With PBE, we obtain for VIr4 [I4/m] a net magnetic moment μ of 0.00 μB per atom.
Calculations on Ca2Fe2O5 [Ima2] with r2SCAN yield a calculated band gap E_g of 1.23 eV.